Computed values

crystal; case; functional; remark; result
(2×1) oxygen-covered W(110) surface (½ ML in threefold sites); "reaction Ru(EtCp)2 → C14H17Ru* + H* (by C-H scission, on the surface's metal atoms; Ru(EtCp)2 = bis(ethylcyclopentadienyl)ruthenium) at a full inhibitor layer of butanethiol (bound by BuSH → C4H9S* + ½ H2; 5.3 per nm²), surface cell area 1.70 nm², p = 10 Pa"; transition-state theory on optB88-vdW//r2SCAN+rVV10; "not checked against measurements; from a constrained structure, not a true saddle; the final products' energy is unknown; with estimated vibrations"; "log10 of the net rate per site in s⁻¹, ignoring competing reactions (150 °C) -68.5; log10 of the net rate per site in s⁻¹, ignoring competing reactions (250 °C) -55.6; log10 of the net rate per site in s⁻¹, ignoring competing reactions (350 °C) -46.8"
pristine Ru(0001); "reaction [C3H5O]* + Ru(tmm)(CO)3 → [C3H5O]Ru(tmm)(CO)2* + CO (Ru(tmm)(CO)3 = tricarbonyl(trimethylenemethane)ruthenium) at a full inhibitor layer of acetone (bound by acetone → C3H5O* + ½ H2; 4.4 per nm²), A = 1.57 nm² per cell"; r2SCAN+rVV10; "not checked against measurements; from a constrained structure, not a true saddle"; "transition-state energy (relative to the separated reactants) 1.72 eV; activation barrier (from the adsorbed state) 2.44 eV"
bare TiN(100); "reaction RuO4 → RuO3* + O* at a full inhibitor layer of (dimethylamino)dimethyl(octyl)silane (bound by SiMe2(nOct)(NMe2) → SiC12H28N* + ½ H2; 1.1 per nm²), less one molecule per cell,, 1.78 nm² cell, gas at 10 Pa"; transition-state theory on r2SCAN+rVV10; "not checked against measurements; from a constrained structure, not a true saddle; its electronic state is in doubt; no saddle was found; other bonds change too; with estimated vibrations"; "log10 of the net rate per site in s⁻¹, ignoring competing reactions (150 °C) 4.3; log10 of the net rate per site in s⁻¹, ignoring competing reactions (250 °C) 4.3; log10 of the net rate per site in s⁻¹, ignoring competing reactions (350 °C) 4.2"
amorphous HfO2 surface with an OH density of 6.7 nm⁻²; "reaction O-[C4H12NSi]* + HfCp(OMe)3 → O-Hf(C5H5)(OMe)2* + [C4H12NSi]OMe (HfCp(OMe)3 = (cyclopentadienyl)trimethoxohafnium) at a full inhibitor layer of bis(dimethylamino)dimethylsilane (bound by SiMe2(NMe2)2 + H* → SiC4H12N* + C2H7N; 1.7 per nm²), surface cell area 1.19 nm², p = 10 Pa"; transition-state theory on ωB97M-V//r2SCAN+rVV10; "not checked against measurements; a higher saddle may lie on the way; no saddle was found; one patch of a glass that a learned potential made; the products lie above the transition state; with estimated vibrations"; log10 of the reaction probability per collision (250 °C) -8.3
amorphous SiO2 surface with an OH density of 4.1 nm⁻²; "reaction C2H6ClSi* + H2 → C2H7ClSi + H* at a full inhibitor layer of dichlorodimethylsilane (bound by SiMe2Cl2 + H* → SiC2H6Cl* + HCl; 2.8 per nm²), surface cell area 1.45 nm², p = 10 Pa"; transition-state theory on HSE06-D3(BJ)//r2SCAN+rVV10; "r2SCAN+rVV10 missed its lab check on layers' densities and losses; one patch of a glass that a learned potential made; the loss may only thin the layer; the slab has a lower form"; "log10 of the net rate per site in s⁻¹, ignoring competing reactions (150 °C) -27.8; log10 of the net rate per site in s⁻¹, ignoring competing reactions (250 °C) -22.0; log10 of the net rate per site in s⁻¹, ignoring competing reactions (350 °C) -18.1; log10 of the net rate per site in s⁻¹, ignoring competing reactions (450 °C) -15.3"
bare Ru(0001) versus 4H-SiC(0001), with one H on each top Si atom; initial uptake of RuO4 with no inhibitor, p_precursor = 10 Pa; transition-state theory on rev-vdW-DF2//r2SCAN+rVV10 (no better than guessing on published processes); "this method missed its lab check on sticking probabilities; first steps on ideal surfaces, not a film's selectivity; this approach missed its lab check on selectivity; uptake on Ru(0001) may be too high"; "log10 of the uptake rate on Ru(0001) over that on H-terminated SiC (150 °C) 6.0; log10 of the uptake rate on Ru(0001) over that on H-terminated SiC (250 °C) 5.4; log10 of the uptake rate on Ru(0001) over that on H-terminated SiC (350 °C) 4.9"
pristine Mo(110); "Si(NCO)4 adsorbed on a full inhibitor layer of butanethiol (bound by BuSH → C4H9S* + ½ H2; 5.9 per nm²), less one molecule per cell,, surface cell area 1.54 nm², p = 10 Pa"; transition-state theory on rev-vdW-DF2//r2SCAN+rVV10; "not checked against measurements; with estimated vibrations"; log10 of the equilibrium fractional coverage by the intact molecule, ignoring reactions (250 °C) -10.1
H/Si0.5Ge0.5(100)-(2×1) (two H per dimer, one on each atom); reaction MoCl5 → MoCl5* (in which the surface's Si-Ge bond parts), surface cell area 1.22 nm², p = 10 Pa; transition-state theory on optB88-vdW//r2SCAN+rVV10; "r2SCAN+rVV10 missed its lab check on sticking probabilities; a structure isn't fully relaxed; one random arrangement of the alloy; other bonds change too; the product can fall back, so it assumes a further step that takes 1 s; with estimated vibrations"; "log10 of the net rate per site in s⁻¹, ignoring competing reactions (150 °C) -8.5; log10 of the net rate per site in s⁻¹, ignoring competing reactions (250 °C) -9.4; log10 of the net rate per site in s⁻¹, ignoring competing reactions (350 °C) -10.0; log10 of the net rate per site in s⁻¹, ignoring competing reactions (450 °C) -10.5"
amorphous Al2O3 surface with an OH density of 7.2 nm⁻²; reaction O-H* + SiMe3(NMe2) → O-SiMe3* + HNMe2 (SiMe3(NMe2) = (dimethylamino)trimethylsilane), A = 1.11 nm² per cell; ωB97M-V//r2SCAN+rVV10; "not checked against measurements; one patch of a glass that a learned potential made; the slab has a lower form"; "reaction energy (from the separated reactants to the adsorbed products) -1.88 eV; desorption energy of the gaseous product 0.81 eV"
amorphous Si3N4 with 4.3 NH2 and 4.3 NH per nm²; reaction N-H* + Mn(EtCp)2 → N-Mn(EtCp)* + EtCpH (Mn(EtCp)2 = bis(ethylcyclopentadienyl)manganese), 1.16 nm² cell; ωB97M-V//r2SCAN+rVV10; "not checked against measurements; its edge-sharing tetrahedra may be unusually reactive; one patch of a glass that a learned potential made; the gas's spin state is unsure; the slab has a lower form"; "reaction energy (from the separated reactants to the adsorbed products) -1.28 eV; reaction energy (from the separated reactants to the separated products) -0.41 eV"
hydroxylated m-ZrO2(-111) surface (4.5 bridging OH/nm²); "reaction C2H5O* + H2 → EtOH + H* at a full inhibitor layer of ethanol (bound by EtOH + OH* → C2H5O* + H2O; 4.5 per nm²), surface cell area 1.33 nm², p = 10 Pa"; transition-state theory on HSE06-D3(BJ)//r2SCAN+rVV10; r2SCAN+rVV10 missed its lab check on layers' densities and losses; "log10 of the net rate per site in s⁻¹, ignoring competing reactions (150 °C) -15.9; log10 of the net rate per site in s⁻¹, ignoring competing reactions (250 °C) -11.5; log10 of the net rate per site in s⁻¹, ignoring competing reactions (350 °C) -8.6; log10 of the net rate per site in s⁻¹, ignoring competing reactions (450 °C) -6.6"
AlN(0001), with NH2 on three in four of the top Al atoms and NH3 on the rest, carrying the product of RuCpEt(CO)2 → Ru(C5H5)Et(CO)* + CO; reaction Ru(C5H5)Et(CO)* + H2 → RuH(C5H5)(CO)* + C2H6, A = 1.00 nm² per cell; r2SCAN+rVV10; "the polar slab has an unscreened field; the precursor's own reaction is doubtful"; "Bader charge of the reacting Ru atom at the transition state 0.70 e; Bader charge of the reacting C atom at the transition state -0.11 e"
pristine Cu(111); "reaction Ru(tmm)(CO)3 → Ru(tmm)(CO)2* + CO* (Ru(tmm)(CO)3 = tricarbonyl(trimethylenemethane)ruthenium) at a full inhibitor layer of p-toluidine (bound by toluidine → C7H8N* + ½ H2; 4.0 per nm²), less one molecule per cell,, A = 1.48 nm² per cell"; r2SCAN+rVV10; "not checked against measurements; the inhibitors move aside, over an unknown barrier"; reaction energy (from the separated reactants to the adsorbed products) -0.79 eV
bare Ir(111); "reaction Ru(EtCp)2 → C14H17Ru* + H* (by C-H scission; Ru(EtCp)2 = bis(ethylcyclopentadienyl)ruthenium), 1.02 nm² cell, gas at 10 Pa"; transition-state theory on r2SCAN+rVV10; "this method missed its lab check on sticking probabilities; a higher saddle may lie on the way; crowded by its periodic images; with estimated vibrations"; "log10 of the reverse rate constant in s⁻¹ (250 °C) 6.8; log10 of the reaction probability per collision (250 °C) 0.0"
Si(100)-(2×1), with one H on each dimer atom, carrying the product of RuO4 → RuO3* + O* (with further changes of bonds, opening one of the surface's Si-Si bonds, with one of its O inserted into a bond of the surface); reaction RuO(μ-O)2* + H2 → RuH(OH)(μ-O)2*, 1.18 nm² cell, gas at 10 Pa; transition-state theory on optB88-vdW//r2SCAN+rVV10; "not checked against measurements; its electronic state is in doubt; the precursor's own reaction is doubtful; the reference surface relaxed to a lower form; the surface rearranged as it relaxed"; "Arrhenius activation energy of the reaction from the adsorbed state (250 °C) 0.20 eV; log10 of the forward rate per site in s⁻¹, ignoring the reverse reaction (250 °C) 2.2"
pristine Co(0001); "reaction Hf(NEtMe)4 → C12H31HfN4* + H* (by C-H scission; Hf(NEtMe)4 = tetrakis(ethylmethylamido)hafnium), surface cell area 1.47 nm², p = 10 Pa"; transition-state theory on r2SCAN+rVV10; "this method missed its lab check on sticking probabilities; with estimated vibrations"; "Arrhenius activation energy of the reaction from the adsorbed state (250 °C) 0.53 eV; log10 of the prefactor of the reaction from the adsorbed state in s⁻¹ (250 °C) 14.9; log10 of the rate constant of the reaction from the adsorbed state in s⁻¹ (250 °C) 9.8; log10 of the reverse rate constant in s⁻¹ (250 °C) 5.0; log10 of the reaction probability per collision (250 °C) 0.0"
a-MoO3 with 4.1 OH/nm² (Mo native oxide model); "H2 adsorbed on a full inhibitor layer of ethanol (bound by EtOH + OH* → C2H5O* + H2O; 3.4 per nm²), surface cell area 1.46 nm², p = 10 Pa"; transition-state theory on rev-vdW-DF2//r2SCAN+rVV10; "r2SCAN+rVV10 missed its lab check on layers' densities and losses; one patch of a glass that a learned potential made"; log10 of the equilibrium fractional coverage by the intact molecule, ignoring reactions (250 °C) -8.5
clean C54-TiSi2(001); "reaction C6H9* + H2 → hexyne + H* at a full inhibitor layer of 3-hexyne (bound by hexyne → C6H9* + H*; 2.6 per nm²), surface cell area 1.57 nm², p = 10 Pa"; transition-state theory on r2SCAN+rVV10; "this method missed its lab check on layers' densities and losses; other bonds change too; the slab has a lower form"; "log10 of the reverse rate constant in s⁻¹ (250 °C) 5.3; Arrhenius activation energy of desorption of the gaseous product (250 °C) 2.06 eV; log10 of the prefactor of desorption of the gaseous product in s⁻¹ (250 °C) 20.1; log10 of the rate constant of desorption of the gaseous product in s⁻¹ (250 °C) 0.2"
wurtzite CoO(0001) with 5.7 bridging OH per nm² (a model of cobalt's native oxide), carrying the product of Ru(dmbd)(CO)3 → Ru(dmbd)(CO)2* + CO; reaction Ru(dmbd)(CO)2* + H2 → RuH(CO)2(dmbd·H)*, 1.40 nm² cell; HSE06-D3(BJ)//r2SCAN+rVV10; not checked against measurements; "activation barrier (from the adsorbed state) 1.32 eV; transition-state energy (relative to the separated reactants) 1.19 eV; reaction energy (from the separated reactants to the adsorbed products, with the surface annealed) -0.30 eV"
disordered RuO2 layer on Ru(0001), with 3.8 OH per nm² (a model of ruthenium's native oxide); reaction MoF6 → MoF5* + F*, 1.57 nm² cell; r2SCAN+rVV10; "this method missed its lab check on barriers; a structure isn't fully relaxed; an approximate top, which may be no true saddle; an unconfirmed saddle; its electronic state is in doubt; one patch of a glass that a learned potential made; the saddle may be that of another motion"; transition-state energy (relative to the separated reactants) -1.05 eV